Calculated properties

With rev-vdW-DF2, we obtain for adsorbed TiCl4 on clean IrO2(110) (non-dissociative adsorption, θ = 0.83 nm⁻²) (remark: may include a relaxation of the slab itself; partly dissociated, with a bond stretched by over 18%; the thin slab distorts; at best metastable, as a reacted form is lower in r2SCAN+rVV10) a shortest adsorbate–surface Ti–Ir distance of 2.51 Å.